NH<sub>2</sub>/NH-terminated β-Si<sub>3</sub>N<sub>4</sub>(0001) (6.0 NH<sub>2</sub> nm⁻², 6.0 NH nm⁻²), loss peak (mostly the scissor of NH2 bonded to Si) in the infrared difference spectrum (after less before, reacting groups only, field normal to the surface, 20 cm-1 line width) of the step N-MoF5* + NH3 → N-MoF4(NH2)* + HF (earlier: MoF6 binds at N-H and loses F as HF; one surface proton had also moved), 1.5 nm² cell | r2SCAN+rVV10 (remark: such values missed their lab check in r2SCAN+rVV10; the product may have lower forms) | harmonic frequency ω: 1555 1/cm
gaseous MnBr3 | ωB97M-V//PBE0-D3(BJ) | multiplicity of the most stable spin state: 5
a-InGaO (In:Ga = 1:2), 11 non-hydroxyl O atoms (those within 4 Å of the defect) at interstitial H (charge -1; as a hydroxyl; nearest metals In at 2.4 Å, In at 2.7 Å, In at 2.7 Å, In at 2.8 Å and In at 3.0 Å) | r2SCAN meta-GGA (remark: not checked against measurements; a learned potential made the glass; it may ionize in a larger cell; metals trap two of the electrons, and in HSE06 such forms are almost never as stable as charge +1; includes a lasting rearrangement of the glass; without the cell's charged background, about 0.2 eV higher per unit of positive charge) | initial-state contribution to the mean oxygen 1s binding-energy shift from the same atoms in the absence of the defect: -0.10 eV
amorphous HfO2 with 6.7 OH per nm², reaction Hf(NEtMe)4 → HfC12H32N4(H)* (in which the surface's O-H bond parts, with what it took from the surface in brackets; Hf(NEtMe)4 = tetrakis(ethylmethylamido)hafnium) at a full inhibitor layer of butylphosphonic acid (bound by BuPO3H2 + OH* → PC4H10O3* + H2O; 3.3 per nm²), 1.19 nm² cell | r2SCAN+rVV10 (remark: an unconfirmed saddle; one patch of a glass that a learned potential made) | Bader charge of the reacting O atom at the transition state: -1.29 e | Bader charge of the reacting H atom at the transition state: 0.55 e | Bader charge of the reacting Hf atom at the transition state: 2.40 e | Bader charge of the reacting N atom at the transition state: -1.19 e
hydroxylated α-cristobalite SiO<sub>2</sub>(101) with 4.9 single silanols per nm², reaction O-Hf(NEtMe)3* + NH3 → O-Hf(NH2)(NEtMe)2* + HNEtMe (co-reactant's ligand exchange; following O-H* + Hf(NEtMe)4 → O-Hf(NEtMe)3* + HNEtMe; the grafted Hf is bonded to one O and one OH of the surface), 1.63 nm² cell | r2SCAN+rVV10 (remark: not checked against measurements; includes a rearrangement after desorption; other bonds change too) | energy required to desorb the gaseous product: -1.10 eV
gas-phase reaction Hf(NEt2)4 + NH3 → Hf(NH2)(NEt2)3 + HNEt2 | r2SCAN-D4//PBE0-D3(BJ) (remark: not checked against measurements) | enthalpy change of the reaction at 298 K: -0.2 kJ mol⁻¹
amorphous InGaZnO4 of low density (5.24 g/cm³), O atom (neighbours Ga at 1.89 Å (which has 4 O), Zn at 1.89 Å (2 O), Zn at 1.97 Å (4 O); 3.33 Å from the defect) at an O vacancy (charge +1; the missing O was bonded to 2 In and 1 Zn; nearest metals Zn at 1.9 Å, In at 2.3 Å, In at 2.5 Å, Ga at 3.1 Å and Ga at 3.8 Å) | LAK on r2SCAN geometries (remark: not checked against measurements; a learned potential made the glass; this form is never the stable one in HSE06) | ¹⁷O a<sub>iso</sub>: -54.8 MHz | ¹⁷O hyperfine tensor eigenvalue closest to zero: -45.8 MHz | principal ¹⁷O hyperfine coupling constant of intermediate magnitude: -46.3 MHz | principal ¹⁷O HFCC (largest in magnitude): -72.2 MHz
the transition state of the gas-phase oxidative addition Ir(acac)(CO) + H2O → IrH(acac)(OH)(CO), singlet path; acac: acetylacetonate | ωB97X-D3(BJ) | breaking oxygen–hydrogen bond distance: 1.41 Å | Mayer bond order of the breaking O–H bond: 0.31 | length of the developing iridium–oxygen bond: 2.06 Å | MBO(Ir···O) for the bond being formed: 0.68 | length of the developing iridium–hydrogen bond: 1.60 Å | MBO(Ir···H) for the bond being formed: 0.72
wurtzite-structure Al<sub>0.75</sub>Sc<sub>0.25</sub>N with 12.5% cation-site occupancy by titanium and 4.17% charge-compensating metal-site vacancies, stress-free, one quasi-random Al28Sc12Ti6N48 cell, single domain | r2SCAN+rVV10 (remark: this method missed its lab check; uncertain, as one strain is very soft) | piezoelectric coefficient d<sub>31</sub>: -15.1 pm/V | piezoelectric coefficient d<sub>15</sub>: -1.4 pm/V
antipolar o-Hf<sub>0.5</sub>Zr<sub>0.5</sub>O<sub>2</sub> (210) film (Pbca, freestanding, 5 cation layers thick), indexed on a 10.0 × 5.2 × 5.1 Å cell, Hf and Zr in alternate planes, bare | r2SCAN+rVV10 (remark: not checked against measurements) | surface stress along the 5.06 Å cell edge (tensile positive): -1.83 N/m | surface stress σ<sub>s</sub> perpendicular to the 5.06 Å cell vector (negative if compressive): 3.60 N/m | abs. shear surface stress (along the 5.06 Å cell axis): 0.00 N/m
gas-phase reaction TiCl3(NEtMe) → TiCl3(NHMe) + C2H4 | ωB97M-V//PBE0-D3(BJ) (remark: not checked against measurements) | enthalpy change of the reaction at 298 K: 90.5 kJ mol⁻¹ | reaction free energy at 298 K and 1 bar: 41 kJ mol⁻¹ | reaction free energy at 500 K and 1 bar: 7 kJ mol⁻¹ | reaction free energy at 700 K and 1 bar: -28 kJ mol⁻¹
dissociation of adsorbed CCCHCCF into CCCHCC* and F* on Al-terminated θ-CuAl<sub>2</sub>(001) | harmonic transition-state theory on RPBE//rev-vdW-DF2 | lg(k<sub>fwd</sub>/s⁻¹) at 200 °C: 8.3 | lg(k<sub>fwd</sub>/s⁻¹) at 300 °C: 9.1 | lg(k<sub>fwd</sub>/s⁻¹) at 400 °C: 9.7 | log10 of the reverse rate constant in s⁻¹ at 300 °C, per site at unit coverages: -4.7
In-Ga-Zn oxide (amorphous, 3:1:2 metal atomic ratio), In atom (bonded to 5 O; to 6 O without the defect; 2.31 Å from the defect) at an O vacancy holding one H (charge +1; as H on metal; the missing O was bonded to 3 In and 1 Ga; nearest metals In at 2.0 Å, In at 2.2 Å, In at 2.3 Å, Ga at 2.8 Å and Zn at 3.2 Å) | LAK on r2SCAN geometries (remark: such values missed their lab check, which had only other elements; a learned potential made the glass) | indium-115 quadrupolar coupling C_Q: -152 MHz
BeO (P63mc), slip by 1/3[-12-10] on (10-10), between atomic planes 1.55 Å apart | r2SCAN meta-GGA (remark: not checked against measurements) | γ<sub>us</sub> (normal and lateral relaxation): 2467 mJ/m² | u<sub>max</sub>/u<sub>slip</sub> on the γ-line, relaxed both normal to the plane and sideways: 0.5
an isolated pair of neutral Zr and Mo atoms, lowest electronic state found | scalar-relativistic r2SCAN | energy spacing of the two most stable electronic configurations identified at an interatomic distance of 0.4 Å: 0.23 eV | energy spacing of the two most stable electronic configurations identified at an interatomic distance of 0.45 Å: 0.31 eV | energy spacing of the two most stable electronic configurations identified at an interatomic distance of 0.5 Å: 0.35 eV | energy spacing of the two most stable electronic configurations identified at an interatomic distance of 1.5 Å: 0.91 eV | energy spacing of the two most stable electronic configurations identified at an interatomic distance of 1.6 Å: 0.31 eV | energy spacing of the two most stable electronic configurations identified at an interatomic distance of 1.8 Å: 0.42 eV
a-GaZnO (Ga:Zn = 2:1), O atom (bonded to 1 Ga and 2 Zn at 1.80 to 1.93 Å) (the highest in coupling of 3 such), defect-free, quenched sample 2 | LAK on r2SCAN geometries (remark: such values missed their lab check; a learned potential made the glass) | electric quadrupole coupling constant C_Q of the O-17 nucleus: 5.44 MHz
one H2 molecule on free-standing monolayer h-BN with a four-atom hole (one N and its three neighbours) whose 6 rim atoms are replaced by O | HSE06-D3(BJ) on r2SCAN+rVV10 geometries (remark: r2SCAN+rVV10 missed its lab check on the few such cases measured; partly strain, at r2SCAN+rVV10's lattice constant) | relative energy of the membrane-crossing TS (free gas + sheet = 0): 0.248 eV | permeation barrier from the physisorbed state: 0.33 eV
hydrogen interstitial (H_i) in amorphous In-Ga oxide with In:Ga = 2:1 | HSE06 (relaxed in HSE06) (remark: a learned potential made the glass; not checked against measurements) | σ<sub>sites</sub> of the minimum single-hop proton hopping barrier to another O, q = +1: 0.27 eV
CH<sub>3</sub>OH_ads → CH<sub>3</sub>O_ads + H_ads on aluminum-terminated Al<sub>3</sub>Ti(110) | r2SCAN+rVV10//rev-vdW-DF2 (remark: the same calculation in rev-vdW-DF2 missed its lab check) | reaction barrier measured from the adsorbed reactant: 0.61 eV | transition-state energy relative to the gas-phase reactant: -0.16 eV
bare W(110), tetraisopropoxohafnium adsorbed, 1.48 nm² cell, gas at 10 Pa | transition-state theory on r2SCAN+rVV10 | log10 of the equilibrium fractional coverage by the intact molecule at 250 °C, ignoring reactions: 0.0
Au (Fm-3m, #225), in shear on (110) along [001], other stresses relaxed | r2SCAN meta-GGA | lowest vibrational frequency of a small supercell strained 7% in shear (rigid translations removed, imaginary shown as negative): 1.09 THz
the gas-phase dissociation SbH2(vinyl) → SbH2 + C2H3 | PBE0-D3(BJ)//ωB97X-D3(BJ) (remark: not checked against measurements) | bond cleavage energy at 0 K: 2.68 eV
reaction Al(CH3CH(CH2)CH3)2(CH2CHCH2)* → Al(CH3CH(CH2)CH3)2* + CH2CHCH2* on Al/Co-terminated CoAl(110) | harmonic transition-state theory on rev-vdW-DF2 (remark: this method missed its lab check on barriers; a bond is so stretched that an adsorbate may be little more than its pieces; the program warned about an electronic state; no saddle, as the path falls straight to the products) | lg(k<sub>fwd</sub>/s⁻¹) at 200 °C: 12.5 | lg(k<sub>fwd</sub>/s⁻¹) at 300 °C: 12.6 | lg(k<sub>fwd</sub>/s⁻¹) at 400 °C: 12.7
the reaction Ti(N(CH3)2)3(Cp)* → Ti(cyclo[CCHCHCHCH])(N(CH3)2)3* + H* on Si-terminated C49-TiSi2(021) (axes a < c < b) | harmonic transition-state theory on RPBE//rev-vdW-DF2 | log10 of the reverse rate constant in s⁻¹ at 300 °C, per site at unit coverages: 3.7 | log10 of the reactive sticking coefficient at 300 °C: -24.7